Computed values

According to transition-state theory on r2SCAN+rVV10, the reaction Ru(acac)2(CO)2 → C12H13O6Ru* + H* (by C-H scission, with the H going to the surface's N; Ru(acac)2(CO)2 = bis(acetylacetonato)dicarbonylruthenium) at a full inhibitor layer of bis(dimethylamino)dimethylsilane (bound by SiMe2(NMe2)2 → SiC4H12N* + C2H6N*; 1.1 per nm²) on clean TiN(100) (in-plane cell area 1.78 nm², pressure of the gas 10 Pa) (remark: not checked against measurements; with estimated vibrations) has a log10 of the prefactor of the reaction from the adsorbed state in s⁻¹ (250 °C) of 13.1 and a log10 of the rate constant of the reaction from the adsorbed state in s⁻¹ (250 °C) of -0.2.
At the transition-state theory on r2SCAN+rVV10 level, the reaction Ru(EtCp)2 → C14H17Ru* + H* (by C-H scission; Ru(EtCp)2 = bis(ethylcyclopentadienyl)ruthenium) at a full inhibitor layer of butyltrihydroxysilane (bound by Si(nBu)(OH)3 → SiC4H11O3* + ½ H2; 5.1 per nm²), less one molecule per cell, on Ru(0001) (clean surface) (in-plane cell area 1.57 nm², pressure of the gas 10 Pa) (remark: not checked against measurements; an unconfirmed saddle; the reference layer relaxed to a lower form; with estimated vibrations) shows a log10 of the prefactor of the reaction from the adsorbed state in s⁻¹ (250 °C) of 12.8.
According to transition-state theory on r2SCAN+rVV10, the reaction O-H* + HfCl4 → O-HfCl3* + HCl at a full inhibitor layer of 1,2-ethanedithiol (bound by ethanedithiol + OH* → C2H5S2* + H2O; 3.3 per nm²) on amorphous HfO2 with 6.7 OH per nm² (1.19 nm² cell, gas at 10 Pa) (remark: not checked against measurements; an unconfirmed saddle; one patch of a glass that a learned potential made; with estimated vibrations) has a log10 of the prefactor of the reaction from the adsorbed state in s⁻¹ (250 °C) of 13.1 and a log10 of the rate constant of the reaction from the adsorbed state in s⁻¹ (250 °C) of 1.5.
At the transition-state theory on r2SCAN+rVV10 level, the reaction HfCl4 → HfCl3* + Cl* at a full inhibitor layer of acetylacetone (enol) (bound by Hacac → C5H7O2* + ½ H2; 2.7 per nm²) on W(110) (clean surface) (in-plane cell area 1.48 nm², pressure of the gas 10 Pa) (remark: not checked against measurements; from a constrained structure, not a true saddle; the top may be a constrained point on the way into the layer; with estimated vibrations) shows a log10 of the prefactor of the reaction from the adsorbed state in s⁻¹ (250 °C) of 11.3.